{"compound": "BaHgAsH", "space_group": "P4/nmm, tetragonal", "system": "-1.5% biaxial strain parallel to (001)", "method": "PET-MAD-S 1.6 (machine-learned potential)", "V/N [Å3/atom]": 23.1}
{"compound": "VCdBr4", "space_group": "C2/m, monoclinic", "method": "rVV10", "magnetic moment [Bohr magnetons per atom]": 0.50}
{"compound": "ilmenite-type zinc tin trioxide", "space_group": "R-3, rhombohedral", "system": "(0001) plane strained biaxially by +3%, remaining dimensions unchanged", "method": "SevenNet-l3i5 (machine-learned potential)", "energy relative to the unstrained structure [meV atom⁻¹]": 24.31, "mean in-plane stress (negative in compression) [GPa]": 10.08}
{"compound": "LaNi2P2", "space_group": "I4/mmm, tetragonal", "system": "lattice parameters set to ZrNi2P2 values", "method": "HSE06", "computed VBM–CBM gap [eV]": 0.00}
{"compound": "AsP", "space_group": "P-3m1, trigonal", "system": "at p = 6 GPa", "method": "LDA", "min. optical phonon freq. at Γ (imag. as negative) [cm⁻¹]": 65.19}
{"compound": "CdHgVO4", "space_group": "Cm, monoclinic", "method": "PBEsol", "V/N [Å3/atom]": 13.4}
{"compound": "NaCdAsO4", "space_group": "I-4, tetragonal", "method": "r²SCAN+D4", "εs": 5.6}
{"compound": "strontium triarsenide (SrAs3)", "space_group": "C2/m, monoclinic", "method": "r2SCAN", "remark": "without LO-TO splitting", "highest phonon wavenumber at q = 0 (without LO–TO splitting) [cm⁻¹]": 249}
{"compound": "BeZnCd4Se6", "space_group": "Cm, monoclinic", "method": "r2SCAN", "V/N [Å3/atom]": 25.4}
{"compound": "Hf3Ru2Pt", "space_group": "P4/mmm", "method": "PET-OMat-S (machine-learned potential)", "E_f [eV/atom]": -0.83}
{"compound": "Mo3Sn", "space_group": "P4/mmm, tetragonal", "method": "AM05", "E_f [eV/atom]": 0.25}
{"compound": "Ca6HfSe7S", "space_group": "I4mm", "method": "HSE06", "remark": "doubtful: it includes the strain energy of another functional's geometry", "energy of mixing ΔE_mix (reference states: Ca6HfS8 and Ca6HfSe8, both in space group Fm-3m) [meV atom⁻¹]": 3.224}